First-principles data

1. (001) CaPd$_2$Sn surface (Pmmn), 10.6 Å film: r²SCAN+D3(BJ) work function φ 2.90 eV
2. ordered GaAs$_{0.5}$Sb$_{0.5}$ (P1), $\mathrm{Sn_{As}}$ (site 2 of 2), 1 in 8: DFT (PBEsol) substitution energy 1.04 eV
3. Cd5SSe2Te2 (Cm), (010) surface, 8.8 Å film: HISS calculated band gap 2.52 eV
4. InGa6Sb7 (Cm), neutral Sb vacancy (site 7 of 7), 42-atom cell, from the pure elements: rMS-RPBEl (remark: doubtful: it includes the strain energy of another functional's geometry) E$_{form}$ 2.58 eV
5. La$_8$P$_3$NTe$_4$ (R$\bar{3}$m): HSE12s density of states within about 0.4 eV of the Fermi energy 0.329 states/eV per atom
6. CoAg$_3$Zn$_4$ (P4/mmm): HISS calculated band gap 0.00 eV
7. 1T-NbS2 (P-3m1), N substituting for S, 1 in 18: r²SCAN+rVV10 density of states within about 0.4 eV of the Fermi energy 0.422 states/eV per atom
8. CsRbSr$_2$Cl$_6$ (Cmmm): DFT (LDA) calculated band gap 4.64 eV
9. C11b Cr$_2$Al: TASK density of states within about 0.4 eV of the Fermi energy 0.693 states/eV per atom
10. Al6As5Sb (Pm), neutral As vacancy (site 2 of 5), 24-atom cell: MGGAC calculated E$_{gap}$ (HOMO-LUMO) 0.000 eV
11. SrMg$_4$Ag$_2$ (P4$_2$/mnm): PET-MAD-S 1.6 (machine-learned potential) G$_{VRH}$ 21.29 GPa, Young's modulus (Voigt–Reuss–Hill average) 54.79 GPa, elastic stiffness coefficient c$_{11}$ 59.14 GPa, elastic stiffness coefficient c$_{12}$ 30.66 GPa, elastic stiffness coefficient c$_{13}$ 35.03 GPa, elastic stiffness coefficient c$_{33}$ 68.07 GPa
12. (110) Ag$_2$HgGeS$_2$Te$_2$ surface (Fmm2), 15.0 Å film: DFT (LDA) electron affinity (EA) 4.65 eV
13. In$_2$GaP$_2$As (Cm), $\mathrm{V_{In}}^{×}$ (site 4 of 4), 36-atom cell: B3PW91 largest local spin magnetic moment μ$_{spin}$ 0.192 μB
14. Cu$_3$AsSe$_4$ (Pmn2$_1$): GAM density of states within about 0.4 eV of the Fermi energy 0.313 states/eV per atom
15. NiAu2Sb6 (P-31m), neutral Sb interstitial, 27-atom cell, from the pure elements: r²SCAN+SOC (remark: doubtful: it includes the strain energy of another functional's geometry) E$_{form}$ 1.08 eV
16. MgRh$_2$In (Fm$\bar{3}$m), $\mathrm{Ag_{Mg}}$, 25% Ag: DFT (LDA) density of states within about 0.4 eV of the Fermi energy 0.561 states/eV per atom
17. B2 cobalt aluminide: r²SCAN+SOC density of states within about 0.4 eV of the Fermi energy 0.444 states/eV per atom
18. (110) rock-salt scandium monoselenide surface, 21.0 Å film: DFT (r2SCAN) work function φ 3.04 eV
19. AuCoF$_6$ (P$\bar{1}$): r²SCAN+rVV10 largest local spin magnetic moment μ$_{spin}$ 3.139 μB
20. (010) CuGa$_2$AsSe$_2$ surface (Cmc2$_1$), 3.4 Å film: SOGGA calculated band gap 1.46 eV
21. Sc$_4$Ag$_2$CuAl (R$\bar{3}$m), $\mathrm{Cu_{Al}}^{×}$, 32-atom cell, from the pure elements: hybrid DFT (HSE06) (remark: doubtful: it includes the strain energy of another functional's geometry) E$_{form}$ 0.61 eV
22. La$_5$FeAg$_2$, (010) surface slab, about 12 Å thick (on the ordered crystal's own axes), with Y for the outermost La: DFT (LDA) work function φ 3.35 eV
23. (110) InSn surface (I4$_1$/amd), 8.6 Å film: hybrid DFT (HSE06) work function φ 3.82 eV
24. LaPtPdAl2 (P4/nmm): PET-MAD-S 1.6 (machine-learned potential) G$_{VRH}$ 18.74 GPa, Young's modulus (Voigt–Reuss–Hill average) 52.86 GPa, elastic stiffness coefficient c$_{11}$ 137.4 GPa, elastic stiffness coefficient c$_{12}$ 59.87 GPa, elastic stiffness coefficient c$_{13}$ 88.88 GPa, elastic stiffness coefficient c$_{33}$ 138.4 GPa
25. GaAl$_3$N$_2$As$_2$ (Pm), $\mathrm{Al_{Ga}}^{×}$, 32-atom cell, from the pure elements: OFR2 (remark: doubtful: it includes the strain energy of another functional's geometry) E$_{form}$ -0.96 eV
26. Ti$_5$ZnGa$_2$ (C2/m), $\mathrm{Al_{Zn}}$, 1 in 4: r²SCAN+D3(BJ) substitution energy -0.71 eV
27. ScInAlN$_3$ (P3m1), $\mathrm{Sc_{In}}^{×}$ (site 1 of 2), 36-atom cell, from the pure elements: vdW-DF-cx (remark: doubtful: it includes the strain energy of another functional's geometry) E$_{form}$ -4.10 eV
28. CdI2-type silicon disulfide, $\mathrm{Ru_{Si}}$, 1 in 9: rVV10 substitution energy 0.77 eV
29. Zr3GeO8 (I-42m), neutral Ge-on-Zr antisite (4-fold site), 24-atom cell: DFT (LDA) calculated largest eigenvalue gap in the neighborhood of the Fermi level 3.600 eV, calculated E$_{gap}$ (HOMO-LUMO) 3.600 eV
30. GeI2 (P63mc), sheet, 2 layers: rVV10 electron effective mass 0.22 m_e
31. (010) Ti$_5$Sb surface (Cmmm), 6.5 Å film: r²SCAN+SOC density of states within about 0.2 eV of the Fermi energy 2.144 states/eV per atom
32. InGaAl3Sb5 (R3m): DFT (PBEsol) (remark: without LO-TO splitting) top zone-centre optical mode 320 cm⁻¹